Calculated properties

Task: estimate the r2SCAN+rVV10 result for Cs2Np2S5 (space group Cmce, No. 64).
Answer: site-resolved magnetic moment (Np) 2.97 μ_B

Q: What does DFT (r2SCAN) give for Li4CaCu3F12 (space group Im-3, No. 204)?
A: The site-resolved magnetic moment (Cu) is 0.76 μ_B and the site-resolved magnetic moment (F) is 0.06 μ_B.

Q: What does DFT (r2SCAN) give for Sr2IrPt3As4 (space group P-4m2, No. 115)?
A: The site-resolved magnetic moment (Ir) is 0.26 μ_B.

Q: What does r2SCAN+U give for RbCu2UBr8 (space group P-1)?
A: The site-resolved magnetic moment (Cu) is -0.28 μ_B and the site-resolved magnetic moment (U) is 1.95 μ_B.

Q: What does DFT (r2SCAN) give for CaYZnAl (space group P4mm, No. 99)?
A: The site-resolved magnetic moment (Y) is 0.07 μ_B.

Task: estimate the DFT (r2SCAN) result for Ta3Mn4Ga (space group P4/mmm).
Answer: site-resolved magnetic moment (Ga) -0.11 μ_B

Q: What does r2SCAN+rVV10 give for PdH2S4O14 (space group P2_1/c, No. 14)?
A: The site-resolved magnetic moment (Pd) is 1.40 μ_B.

Task: estimate the r2SCAN+U result for CaAgCrF6 (space group P-31c, No. 163).
Answer: site-resolved magnetic moment (Cr) 2.41 μ_B

Task: estimate the DFT (r2SCAN) result for La4ScAg (space group P4/mmm, No. 123).
Answer: site-resolved magnetic moment (Sc) -0.80 μ_B and site-resolved magnetic moment (Ag) -0.04 μ_B

Task: estimate the DFT (r2SCAN) result for KBa3RhO6 (space group R-3c, No. 167).
Answer: site-resolved magnetic moment (Rh) 0.90 μ_B

Task: estimate the r2SCAN+U result for Ni2MnSnO6 (space group R3).
Answer: site-resolved magnetic moment (Mn) 2.68 μ_B

Task: estimate the r2SCAN+U result for Li2CdNpF8 (space group I-4).
Answer: site-resolved magnetic moment (Np) 2.62 μ_B

Task: estimate the DFT (r2SCAN) result for BaBeNpS4 (space group P2_1/m, No. 11).
Answer: site-resolved magnetic moment (Np) 2.93 μ_B

Q: What does r2SCAN+U give for CuPtCrO6 (space group C2/c, No. 15)?
A: The site-resolved magnetic moment (Cu) is 0.79 μ_B, the site-resolved magnetic moment (Pt) is 0.30 μ_B and the site-resolved magnetic moment (Cr) is -1.69 μ_B.

Q: What does r2SCAN+U give for Cu3GeO4 (space group I-42m, No. 121)?
A: The site-resolved magnetic moment (O) is 0.06 μ_B.

Q: What does DFT (r2SCAN) give for Sr2InGa (space group P21/m)?
A: The site-resolved magnetic moment (In) is -0.10 μ_B and the site-resolved magnetic moment (Ga) is 0.14 μ_B.

Task: estimate the DFT (r2SCAN) result for RhPd4Pt4 (space group I4/mmm, No. 139).
Answer: site-resolved magnetic moment (Rh) 1.09 μ_B, site-resolved magnetic moment (Pd) 0.46 μ_B and site-resolved magnetic moment (Pt) 0.47 μ_B

Q: What does DFT (r2SCAN) give for CaEuO(BO3) (space group Pnma, No. 62)?
A: The site-resolved magnetic moment (Eu) is 5.94 μ_B.

Task: estimate the r2SCAN+U result for NiTi2(PO4)3 (space group R-3c, No. 167).
Answer: site-resolved magnetic moment (Ni) 1.77 μ_B and site-resolved magnetic moment (Ti) 0.38 μ_B

Q: What does DFT (r2SCAN) give for CoNi3Cu (space group R3m, No. 160)?
A: The site-resolved magnetic moment (Co) is 2.00 μ_B.

Task: estimate the DFT (r2SCAN) result for NaZn13-type LaCo13.
Answer: site-resolved magnetic moment (La) -0.27 μ_B

Task: estimate the r2SCAN+U result for Ba2NiNbO6 (space group Fm-3m).
Answer: site-resolved magnetic moment (Ni) 1.38 μ_B, site-resolved magnetic moment (Nb) 0.03 μ_B and site-resolved magnetic moment (O) -0.08 μ_B

Task: estimate the r2SCAN+rVV10 result for MnTi2Te6 (space group C2/m, No. 12).
Answer: site-resolved magnetic moment (Mn) 3.65 μ_B and site-resolved magnetic moment (Ti) 0.17 μ_B

Task: estimate the DFT (r2SCAN) result for TaNbSn4 (space group I4/mcm, No. 140).
Answer: site-resolved magnetic moment (Ta) 0.30 μ_B and site-resolved magnetic moment (Nb) -0.11 μ_B